[LDA] tetragonal perovskite SrHfO₃: heat of formation = -4.0 eV atom⁻¹; vs measured: SrHfO3 (Pnma): formation enthalpy = -426.26 kcal/mol (298 K)
[LDA] Ti₂NbN₃ [I4/mmm] (remark: doubtful: it includes the strain energy of another functional's geometry): heat of formation = -1.9 eV atom⁻¹
[AM05] La₂SO₆ [C2/c] (remark: doubtful: it includes the strain energy of another functional's geometry): heat of formation = -2.7 eV atom⁻¹
[PET-OMat-S (machine-learned potential)] In3GaP4 [R3m]: heat of formation = -0.3 eV atom⁻¹